Simulation summary

AgCd$_{2}$GaS$_{4}$(010) surface [#31], outermost layer S, subsurface Ag; r2SCAN; tensile surface stress averaged over directions: 0.2 N/m